{"formula": "Fe2HfBr10", "sg": "C2/m", "case": "element: Fe", "xc": "PBEsol+U+V (U and V by linear response)", "largest magnetic moment on any atom calculated with PBEsol+U+V [μB]": 3.93}
{"formula": "ordered Cs0.5Na0.5F", "sg": "P4/nmm", "xc": "r2SCAN", "mean atomic volume [Å^3/atom]": 20}
{"formula": "SbBrCl4", "sg": "P1", "xc": "r2SCAN+D4", "heat of formation [eV/atom]": -0.7}
{"formula": "Zn3ScN3", "sg": "P63/mmc", "xc": "HSE06", "calculated Eg (direct) [eV]": 1.86, "crystallographic density Dx [g/cm^3]": 5.87, "energy relative to competing phases [meV atom⁻¹]": 44}